Simulation summary

Within r2SCAN, the zirconium tin oxide ZrSn$_{2}$O$_{6}$ in P-31m, trigonal is found to have a D$_{calc}$ of 6.41 g/cc, a ΔE vs. competing phases of 99 meV atom⁻¹ and a cohesive energy of 5.64 eV atom⁻¹.
Within r2SCAN+U, the strontium vanadium oxide Sr$_{2}$V$_{3}$O$_{9}$ in Cc, monoclinic is found to have a D$_{calc}$ of 4.23 g/cc and a ΔE vs. competing phases of -6 meV atom⁻¹.
the manganese cobalt silicide Mn$_{2}$Co$_{3}$Si$_{8}$ in P4/mmm, tetragonal was studied in r2SCAN, where its D$_{calc}$ equals 5.54 g/cc, its ΔE vs. competing phases equals 74 meV atom⁻¹, its cohesive energy equals 4.77 eV atom⁻¹ and its density of states at the Fermi energy equals 0.18 per eV per atom.
Within r2SCAN, the lutetium rhodium oxide Lu$_{6}$Rh$_{8}$O$_{21}$ in C2/c, monoclinic is found to have a D$_{calc}$ of 9.44 g/cc, a cohesive energy of 5.84 eV atom⁻¹ and a density of states at the Fermi energy of 0.114 per eV per atom.
Within r2SCAN, intermetallic ZrNiBi in F-43m, cubic is found to have a D$_{calc}$ of 9.81 g/cc, a ΔE vs. competing phases of 88 meV atom⁻¹, a cohesive energy of 4.58 eV atom⁻¹ and a density of states at the Fermi energy of 0.65 per eV per atom.
the cobalt chromium oxide Co$_{2}$Cr$_{3}$O$_{12}$ in Ia-3d, cubic (no spin) was studied in r2SCAN, where its D$_{calc}$ equals 3.79 g/cc and its cohesive energy equals 4.70 eV atom⁻¹.
Within r2SCAN+U, the lutetium bismuth oxide LuBi$_{3}$O$_{6}$ in P-1, triclinic is found to have a D$_{calc}$ of 8.63 g/cc and a ΔE vs. competing phases of 75 meV atom⁻¹.
GeTe$_{4}$Zr in Cmc2$_{1}$, orthorhombic was studied in vdW-DF-cx, where its D$_{calc}$ equals 6.51 g/cc and its ΔE vs. competing phases equals -4 meV atom⁻¹.
Within r2SCAN+rVV10, the magnesium cadmium zinc oxide Mg$_{11}$CdZn$_{12}$O$_{24}$ in P-3m1, trigonal is found to have a D$_{calc}$ of 5.58 g/cc, a ΔE vs. competing phases of 54 meV atom⁻¹ and a cohesive energy of 4.50 eV atom⁻¹.
ReAu11Bi6Sb12Te6 in P3 was studied in r2SCAN, where its D$_{calc}$ equals 10.18 g/cc, its ΔE vs. competing phases equals 67 meV atom⁻¹, its cohesive energy equals 2.90 eV atom⁻¹ and its density of states at the Fermi energy equals 0.30 per eV per atom.
the rubidium potassium selenide RbKSe in F-43m, cubic was studied in r2SCAN, where its D$_{calc}$ equals 2.76 g/cc, its ΔE vs. competing phases equals 20 meV atom⁻¹ and its cohesive energy equals 2.65 eV atom⁻¹.
intermetallic HfTiCu in P6$_{3}$/mmc, hexagonal was studied in r2SCAN, where its D$_{calc}$ equals 9.42 g/cc, its ΔE vs. competing phases equals 172 meV atom⁻¹, its cohesive energy equals 4.94 eV atom⁻¹ and its density of states at the Fermi energy equals 0.80 per eV per atom.
Within r2SCAN, intermetallic NbFeSn in F-43m, cubic is found to have a D$_{calc}$ of 8.09 g/cc, a ΔE vs. competing phases of 86 meV atom⁻¹, a cohesive energy of 4.81 eV atom⁻¹ and a density of states at the Fermi energy of 0.34 per eV per atom.
Within r2SCAN, B$_{24}$Ba$_{70}$K$_{3}$O$_{72}$P$_{23}$ in P-3, trigonal is found to have a D$_{calc}$ of 4.53 g/cc, a ΔE vs. competing phases of 24 meV atom⁻¹ and a cohesive energy of 5.46 eV atom⁻¹.
BGeO$_{5}$Pr in P3$_{1}$, trigonal was studied in r2SCAN, where its D$_{calc}$ equals 5.28 g/cc and its ΔE vs. competing phases equals -5 meV atom⁻¹.
the zirconium rhodium nitride Zr$_{2}$Rh$_{2}$N in P-3m1, trigonal was studied in r2SCAN, where its D$_{calc}$ equals 8.76 g/cc, its ΔE vs. competing phases equals 350 meV atom⁻¹, its cohesive energy equals 6.34 eV atom⁻¹ and its density of states at the Fermi energy equals 0.50 per eV per atom.
Within r2SCAN, the lithium scandium hafnium nitride Li$_{2}$ScHfN$_{3}$ in P2$_{1}$/m, monoclinic is found to have a D$_{calc}$ of 6.42 g/cc and a cohesive energy of 5.58 eV atom⁻¹.
Within r2SCAN, the rubidium scandium titanium nitride RbSc$_{3}$Ti$_{2}$N$_{6}$ in P-3m1, trigonal is found to have a D$_{calc}$ of 4.66 g/cc, a ΔE vs. competing phases of 15 meV atom⁻¹ and a cohesive energy of 6.00 eV atom⁻¹.
the hafnium tantalum tin carbide Hf$_{6}$Ta$_{3}$Sn$_{4}$C$_{6}$ in P-3m1, trigonal was studied in PBEsol, where its D$_{calc}$ equals 12.27 g/cc, its ΔE vs. competing phases equals 10 meV atom⁻¹ and its density of states at the Fermi energy equals 0.32 per eV per atom.
the lithium cadmium gallium sulfide LiCdGaS$_{3}$ in Pnnm, orthorhombic was studied in r2SCAN+rVV10, where its D$_{calc}$ equals 3.73 g/cc, its ΔE vs. competing phases equals 132 meV atom⁻¹ and its cohesive energy equals 3.46 eV atom⁻¹.
Ag$_{7}$Al$_{7}$F$_{32}$MgRu in P1, triclinic was studied in r2SCAN, where its D$_{calc}$ equals 4.72 g/cc, its ΔE vs. competing phases equals 50 meV atom⁻¹ and its cohesive energy equals 4.61 eV atom⁻¹.
intermetallic Rb$_{2}$Ni$_{9}$In$_{11}$ in R-3m, rhombohedral was studied in r2SCAN+rVV10, where its D$_{calc}$ equals 7.22 g/cc, its ΔE vs. competing phases equals 11 meV atom⁻¹, its cohesive energy equals 3.62 eV atom⁻¹ and its density of states at the Fermi energy equals 0.46 per eV per atom.
Within r2SCAN, the lithium lanthanum tungsten oxide Li$_{3}$La$_{3}$W$_{2}$O$_{12}$ in Ia-3d, cubic is found to have a D$_{calc}$ of 6.56 g/cc, a ΔE vs. competing phases of -21 meV atom⁻¹ and a cohesive energy of 6.32 eV atom⁻¹.
Within r2SCAN+D4, B$_{10}$C$_{10}$Li$_{14}$Pt$_{5}$ in P3m1, trigonal is found to have a D$_{calc}$ of 6.17 g/cc, a ΔE vs. competing phases of 32 meV atom⁻¹ and a density of states at the Fermi energy of 0.12 per eV per atom.
cubic perovskite strontium tin oxide was studied in r2SCAN, where its D$_{calc}$ equals 6.31 g/cc, its ΔE vs. competing phases equals 35 meV atom⁻¹ and its cohesive energy equals 5.16 eV atom⁻¹. When SrSnO3 (orthorhombic, Pnma) is measured, the density is 6.56 g/cm³ (powder, X-ray density).
Within r2SCAN+rVV10, strontium nickelate (SrNiO$_{3}$) in Pnma, orthorhombic is found to have a D$_{calc}$ of 5.45 g/cc, a ΔE vs. competing phases of -79 meV atom⁻¹ and a cohesive energy of 5.09 eV atom⁻¹.
intermetallic HfNiAl in P-62m, hexagonal was studied in r2SCAN, where its D$_{calc}$ equals 9.48 g/cc, its ΔE vs. competing phases equals -66 meV atom⁻¹, its cohesive energy equals 5.54 eV atom⁻¹ and its density of states at the Fermi energy equals 0.33 per eV per atom.
Nb5Sb4 in I4/m was studied in r2SCAN, where its D$_{calc}$ equals 8.18 g/cc, its ΔE vs. competing phases equals -24 meV atom⁻¹, its cohesive energy equals 5.07 eV atom⁻¹ and its density of states at the Fermi energy equals 0.46 per eV per atom. When Nb5Sb4 (I4/m) is measured, the density is 8.17 g/cm³.
Within r2SCAN, Ba$_{21}$F$_{12}$OS$_{8}$Se$_{6}$ in Cm, monoclinic is found to have a D$_{calc}$ of 4.65 g/cc, a ΔE vs. competing phases of 27 meV atom⁻¹ and a cohesive energy of 5.04 eV atom⁻¹.
intermetallic BaLa$_{2}$Rh in R3m, rhombohedral was studied in r2SCAN, where its D$_{calc}$ equals 5.36 g/cc, its ΔE vs. competing phases equals 24 meV atom⁻¹ and its cohesive energy equals 4.27 eV atom⁻¹.
the lutetium tin fluoride LuSnF$_{7}$ in P2$_{1}$/c, monoclinic was studied in r2SCAN, where its D$_{calc}$ equals 5.60 g/cc, its ΔE vs. competing phases equals -67 meV atom⁻¹ and its cohesive energy equals 5.00 eV atom⁻¹.
Within optB86b-vdW, PaTe3 in P21/m is found to have a D$_{calc}$ of 8.04 g/cc and a density of states at the Fermi energy of 0.86 per eV per atom.